DFT results

## Fe3Pt4Cu [P4/mmm]
PBEsol+SOC results
magnetization M: 1.20 μB per atom

## BaCaMnO4 [I4mm, no. 107], same cell size and shape as BaSrMnO4
vdW-DF results
magnetization M: 0.00 μB per atom